Calculated properties

Task: estimate the DD-PBE0 on HSE06 geometries result for a W–Si defect pair (W<sub>Hf</sub>–Si<sub>Hf</sub>) in monoclinic HfO<sub>2</sub> [P2<sub>1</sub>/c, no. 14] (charge 0, spin 1, about C1 symmetry, nucleus: W with 7 O at 2.03 to 2.36 Å, part of the defect and with the most spin) (remark: transition-metal guests' couplings missed their lab check; much of the isotropic part may be the PAW potential's error; the PAW potential made test molecules' isotropic parts too large; the orbital term is left out, and may be large; the isotropic part lacks core polarization).
Answer: A<sub>iso</sub>(¹⁸³W) -166 MHz

Q: What does HSE06 on r²SCAN geometries give for substitutional P on the C site at the Si core of the basal 30° Shockley partial dislocation in SiC [P6<sub>3</sub>mc, no. 186] (4H polytype, Burgers vector 1/3⟨1-100⟩, line along ⟨11-20⟩, glide plane (0001), core structure: glide set, with its core atoms paired along the line, one defect per 12.3 Å of line) (remark: not checked against measurements)?
A: The ground-state charge of the core-segregated defect with E<sub>F</sub> at the middle of the band gap is 1 e and the lowest-formation-energy charge state in the bulk crystal, E<sub>F</sub> at midgap is 1 e.

Q: What does RPBE//rev-vdW-DF2 give for the reaction SiH2I2* → SiH2I* + I* on Si-terminated Mo3Si(110) precovered with 3.7 N(CH3)2 per nm² (1.35 nm² cell) (remark: the layer rearranges into a higher form than its reference, and a lower one may exist; the search may have missed a lower arrangement of the layer)?
A: The transition-state energy relative to the separately adsorbed products is 0.94 eV and the ΔΔE_TS (covered − clean, each vs. gas phase) is 1.28 eV.

Task: estimate the r²SCAN result for C replacing O, plus added H, near the interface of an amorphous SiO<sub>2</sub> layer on amorphous InGaZnO<sub>4</sub> (distance from interface 1 into the amorphous InGaZnO<sub>4</sub>: 1.7 Å) (remark: one site in one model; includes a wider rearrangement of the stack; an unsure charge correction; the passivant doesn't stay bonded at the defect; not checked against measurements).
Answer: energy required to remove the H atom to a free neutral atom at fixed defect charge +4 1.20 eV

Task: estimate the HSE06 on r²SCAN geometries result for an H atom (of a hydroxyl; nearest O at 0.984 and 1.98 Å; its O has Ga at 1.93 Å (which has 5 O), In at 2.34 Å (6 O), In at 2.40 Å (5 O)) at interstitial H (charge -1; as a hydroxyl; nearest metals Ga at 2.4 Å, In at 2.5 Å, In at 2.7 Å, In at 2.9 Å and In at 3.0 Å) in amorphous indium-gallium oxide (2:1 In:Ga) (remark: such values missed their lab check, which had only other elements; a learned potential made the glass; the structure isn't a minimum in HSE06; it may ionize in a larger cell; metals trap two of the electrons, and in HSE06 such forms are almost never as stable as charge +1).
Answer: ²H quadrupole coupling constant C_Q 0.239 MHz and EFG asymmetry parameter η 0.04

Q: What does r²SCAN+rVV10 give for an I atom (bonded to Ti, and to Ru of the surface; one of 2 alike) of intact adsorbed TiI4 on bare Ru(0001) (coverage 0.99 per nm²) (remark: partly dissociated, with a bond stretched by over 18%; at best metastable, as a reacted form is lower)?
A: The I–Ti bond length is 2.80 Å, the adsorbate–surface I–Ru bond length is 2.74 Å and the z coordinate relative to the highest non-hydrogen atom of the slab without adsorbate is 2.8 Å.

Q: What does r²SCAN-D4/SMD//B3LYP-D4 give for aqueous Si-O scission with HF as the etching species (SiF<sub>3</sub>-OSi(OH)<sub>3</sub> cluster for SiO<sub>2</sub>) (associative attack at 1 molar etchant, with 2 more water molecules included explicitly) (remark: this method missed its lab check)?
A: The G(reactant complex) − G(separated reactants) at 25 °C is 12.0 kJ/mol, the Gibbs energy of activation for TS1 measured from the separated reactants (Si-F formation and H transfer, 25 °C) is 22.4 kJ/mol, the relative Gibbs energy of intermediate 1 (adduct, 25 °C, separated reactants = 0) is -5.4 kJ/mol, the ΔG(TS2, Si–O formation + H transfer) vs. separated reactants at 25 °C is 32.7 kJ/mol, the ΔG of the second intermediate vs. separated reactants (adduct, 25 °C) is 4.0 kJ/mol and the relative Gibbs energy of TS3 (Si-O scission and H transfer, 25 °C, separated reactants = 0) is 15.5 kJ/mol.

Task: estimate the r²SCAN result for an O atom (bonded to 3 In; to 4 In without the defect; 3.58 Å from the defect) at an O vacancy with one H 3.8 Å away (charge -1; as H on metal; the missing O was bonded to 3 In; the metals nearest to the vacant site are In at 1.8 Å, In at 1.9 Å, In at 2.2 Å, In at 3.5 Å and In at 3.5 Å) in In<sub>2</sub>O<sub>3</sub> in the amorphous state (remark: not checked against measurements; a learned potential made the glass; it may ionize in a larger cell; metals trap two of the electrons, and in HSE06 such forms are almost never as stable as charge +1; without the cell's charged background, about 0.2 eV higher per unit of positive charge; with the core hole its sign may differ).
Answer: initial-state ΔBE(O 1s) vs. the O mean in the defect-free film -0.20 eV and initial-state O 1s core-level binding energy shift relative to the same atom in the defect-free structure -0.26 eV

Q: What does r²SCAN-D4/SMD//B3LYP-D4 with no outer waters give for the ligand exchange reaction [Fe(C<sub>2</sub>H<sub>3</sub>N<sub>3</sub>)(H<sub>2</sub>O)<sub>5</sub>]²⁺ + C<sub>2</sub>H<sub>3</sub>N<sub>3</sub> → [Fe(C<sub>2</sub>H<sub>3</sub>N<sub>3</sub>)<sub>2</sub>(H<sub>2</sub>O)<sub>4</sub>]²⁺ + H<sub>2</sub>O in water (ligand, in any protonation state: 1,2,4-triazole) (remark: the same calculation in ωB97M-V/SMD missed its lab check; the method's mean absolute error on like measurements is 10.1 log units)?
A: The log10 of the stability constant at 25 °C is -2.0.

Task: estimate the BEEF-vdW on rev-vdW-DF2 geometries result for an ordered monolayer of the thiol C11H25NS (R-SH → RS* + ½ H2, R = 11-aminoundecyl) on bare Pt(111) (4.28 molecules per nm², 2 per cell) (remark: not checked against measurements).
Answer: energy of reaction per attached molecule starting from the unfunctionalised substrate and the gas (negative if downhill) -1.80 eV and work function of the unfunctionalized surface 5.92 eV

Q: What does r²SCAN give for a single additional W atom in W<sub>5</sub>Si<sub>3</sub> [I4/mcm, no. 140] (occupying a Si site after displacing its Si atom)?
A: The relaxation volume V<sub>rel</sub> calculated with a supercell of 192 lattice sites is 22.8 Å³ and the shortest defect–Si distance is 2.45 Å.

Task: estimate the r²SCAN result for a Zn atom (bonded to 4 O; 3.89 Å from the defect) at an O vacancy with one H 2.2 Å away (charge -1; as H on metal; the missing O was bonded to 4 Zn; the metals nearest to the vacant site are Zn at 1.6 Å, Zn at 1.6 Å, Zn at 1.9 Å, Zn at 2.3 Å and Zn at 3.4 Å) in amorphous indium-zinc oxide (1:5 In:Zn) (remark: such values missed their lab check; a learned potential made the glass; it may ionize in a larger cell; metals trap two of the electrons, and in HSE06 such forms are almost never as stable as charge +1).
Answer: ⁶⁷Zn quadrupolar coupling constant C_Q 17.6 MHz and EFG asymmetry parameter η 0.70

Task: estimate the r²SCAN + defect scattering theory result for a vacancy–N defect pair (V<sub>Mo</sub>–N<sub>i</sub>) in Al<sub>5</sub>Mo [R-3c, no. 167] (remark: not checked against measurements; probably only metastable against splitting into two defects).
Answer: Δρ<sub>0</sub>,avg/c in the dilute limit 85.4 μΩ cm per at.%, dilute-limit defect resistivity per at.% for current along a 89.1 μΩ cm per at.% and specific residual resistivity along the c axis (dilute limit) 78.0 μΩ cm per at.%

Q: What does HSE06 on r²SCAN geometries give for an In atom (bonded to 5 O and 1 H; to 5 O without the defect; 1.87 Å from the defect) at an O vacancy holding one H (charge +1; as H on metal; the missing O was bonded to 1 In and 2 Zn; nearest metals Zn at 1.9 Å, In at 1.9 Å, Zn at 1.9 Å, Ga at 3.5 Å and Ga at 3.7 Å) in amorphous In-Ga-Zn-O (In:Ga:Zn = 1:2:1) (remark: such values missed their lab check, which had only other elements; a learned potential made the glass; includes a lasting rearrangement of the glass; the sign means little, as η is near 1)?
A: The ¹¹⁵In NQCC (C_Q) is 145 MHz.

Task: estimate the binary-encounter-Bethe (BEB) theory on G0W0 levels//ωB97X-D3(BJ) result for gaseous VF3 (name: vanadium trifluoride) (remark: not checked against measurements).
Answer: 12 eV total electron ionisation (EI) cross-section 0.0508 Å², 15 eV total electron ionisation (EI) cross-section 0.183 Å², 20 eV total electron ionisation (EI) cross-section 1.30 Å², 30 eV total electron ionisation (EI) cross-section 3.35 Å², 50 eV total electron ionisation (EI) cross-section 5.49 Å² and 70 eV total electron ionisation (EI) cross-section 6.46 Å²

Task: estimate the r²SCAN+rVV10//rev-vdW-DF2 result for gaseous Zn2(S2CNEt2)4 in the saturated vapor over solid Zn2(S2CNEt2)4 (molecular solid, P21/c, 2 f.u. per primitive cell) (remark: the same calculation in rev-vdW-DF2 missed its lab check on differences between like compounds; melting and decomposition are ignored).
Answer: mole fraction at the temperature giving a vapor pressure of 1 Torr 3e-06